Computed values

r2SCAN+rVV10 run on isolated slab with 5 metal-atom layers built from bulk P42/nmc ZrO2 in the (101) orientation, hkl in the 3.6 × 3.6 × 5.2 Å cell setting, 5 H2O/45 Å² adsorbed on each face (remark: not checked against measurements; some molecules are loosely bound and turn easily; sensitive to the arrangement of H) finished: interplanar spacing of cation planes 1 and 2, indexed from the surface with the higher vacuum energy level = 2.985 Å, interplanar spacing of cation planes 2 and 3, indexed from the surface with the higher vacuum energy level = 2.970 Å, interplanar spacing of cation planes 3 and 4, indexed from the surface with the higher vacuum energy level = 2.970 Å, interplanar spacing of cation planes 4 and 5, indexed from the surface with the higher vacuum energy level = 2.986 Å
r2SCAN+rVV10 run on free-standing (010) slab of polar orthorhombic (Pca21) HfO2 with 8 cation layers, polar axis ∥ c, adsorbate-free (remark: not checked against measurements) finished: separation of cation layers 1 and 2 (layer 1 outermost, mean of the two faces) = 2.250 Å, separation of cation layers 2 and 3 (layer 1 outermost, mean of the two faces) = 2.691 Å, separation of cation layers 3 and 4 (layer 1 outermost, mean of the two faces) = 2.319 Å, separation of cation layers 4 and 5 (layer 1 outermost, mean of the two faces) = 2.689 Å
r2SCAN+rVV10 run on freestanding (111)-oriented nonpolar Pbcn Hf0.5Zr0.5O2 thin film with a thickness of 5 cation layers, orientation given in the axes of a 4.9 × 5.7 × 5.2 Å cell, Hf planes alternating with Zr planes, 4 H2O per surface, in-plane cell area 48 Å² (remark: not checked against measurements; some molecules are loosely bound and turn easily; sensitive to the arrangement of H) finished: interplanar spacing of cation planes 1 and 2, indexed from the surface with the higher vacuum energy level = 3.039 Å, interplanar spacing of cation planes 2 and 3, indexed from the surface with the higher vacuum energy level = 3.039 Å, interplanar spacing of cation planes 3 and 4, indexed from the surface with the higher vacuum energy level = 3.035 Å, interplanar spacing of cation planes 4 and 5, indexed from the surface with the higher vacuum energy level = 3.037 Å